First-principles data

Calculations on cubic zirconium trialuminide(111) surface (9.4 Å thin film) with PBEsol yield a γ_surf of 1.22 J/m². Calculations on tetragonal Nb4 Ta3(110) surface (I4/mmm) (11.6 Å thin film) with WC (remark: doubtful) yield a DOS within ~0.2 eV of EF of 1.458 states/eV per atom. With PBEsol, we obtain for Mo substituting for Zr in Al4Zr2C5 (R-3m) (1 in 6) a DOS within ~0.4 eV of EF of 0.205 states/eV per atom. With HSE03, we obtain for MoB (C2/c) a DOS within ~0.4 eV of EF of 0.356 states/eV per atom. Calculations on DyCuOSe (P4/nmm) with HSE12s (remark: not the ground state) yield a highest spin magnetic moment among all atomic sites of 4.953 μB. With r2SCAN, we obtain for a neutral S-on-Se antisite (site 1 of 2) in Cd6SSe5 (P31m) (36-atom cell, from the pure elements) a formation enthalpy of -0.11 eV. With PET-OMat-S+D3(BJ) (machine-learned potential), we obtain for In_Al in chalcopyrite silver aluminium diselenide (I-42d) (1/10 substitution) an energy of substitution of 0.85 eV. Calculations on tetragonal Cu1 Ni8(110) surface (I4/mmm) (15.6 Å thin film) with r2SCAN yield a γ_surf of 2.55 J/m². With mBEEF, we obtain for Rb_Ba in tetragonal Ba2 Nb5 O9 (P4/mmm) (1/4 substitution) (remark: doubtful: it includes the strain energy of another functional's geometry) an energy of substitution of 1.84 eV. Calculations on tetragonal Ge1 Hg1 K2 Se4(100) surface (I-42m) (11.9 Å thin film) with vdW-DF3-opt1 (remark: doubtful: it includes the strain energy of another functional's geometry) yield a γ_surf of 0.33 J/m². With r2SCAN, we obtain for monoclinic Co2 Ni1 Rh1 Ru1 (Cm) an average volume per atom of 12.1 Å³ per atom. With MACE-MPA-0 (machine-learned potential), we obtain for Vac_Zr^{0} (20-fold site) in monoclinic Co2 Fe1 Zr1 (C2/m) (36-atom supercell, elemental reference states) a formation enthalpy of 3.52 eV.